[r2SCAN+rVV10] otherwise clean (110)-oriented InP surface, reaction C2H5* + H* → C2H6(g) (recombinative desorption) at two top atoms that face each other across a trough (In-C2H5 and P-H), 1.47 nm² cell: TS distance between the C and H atoms that become bonded = 1.55 Å, TS bond length of the In–C bond that is cleaved = 2.41 Å, TS bond length of the P–H bond that is cleaved = 1.66 Å, minimum possible magnitude of the imaginary frequency at the saddle point = 1179 cm^-1